{"formula": "BaBrI", "case": "point defect V_{I}^0 in a sheet, 36-atom cell", "xc": "PBE+D3(BJ)", "remark": "doubtful", "electron affinity [eV]": 3.1}